r2SCAN+rVV10 gives a sheet of BiSbS3 (space group R3m) (3 layers) (remark: doubtful) an ionization energy of 5.79 eV.
r2SCAN+D3(BJ) predicts that a neutral Au vacancy (site 2 of 4) in AuAg2 (space group Cm) (36-atom cell) (remark: doubtful) has a density of states within about 0.4 eV of the Fermi level of 0.239 states/eV per atom.
PBEsol gives a neutral niobium-on-carbon antisite (Nb_C) (next to 1 Nb and 5 Ta) in C3NbTa5 (space group #1) (36-site supercell, all Δμ = 0 relative to the elemental phases) a formation energy of 8.96 eV.
PBEsol gives NiRuSi4(101) (space group #123) (6.4 Å thick film) a mean distance to the nearest neighbour of 2.309 Å, a distance between the film's outermost nuclei of 4.477 Å and a shortest distance between two atoms of 2.253 Å.
PBEsol gives Ge7Si6Sn (space group #5) a formation energy of 0.03 eV per atom.
HSE03 gives Cd substituting for Zn in cubic perovskite KZnF3 (space group Pm-3m) (1 in 8) a calculated widest gap near the Fermi level of 5.617 eV and a calculated gap between filled and empty levels of 5.617 eV.
PBE predicts that GaInMgO4(11-20) (space group #160) (6.7 Å thick film) has an electron affinity of 4.08 eV.
HSE03 predicts that germanium replacing phosphorus (Ge_P) in high-temperature tetragonal NbO5P (1 of 4 replaced) (remark: doubtful: the moment doesn't fit the electron count, so bands are partly filled on this k-mesh) has a calculated widest gap near the Fermi level of 4.531 eV, a calculated gap between filled and empty levels of 0.000 eV, a net spin moment of the cell of 0.756 μB and a largest spin moment on one atom of 0.064 μB.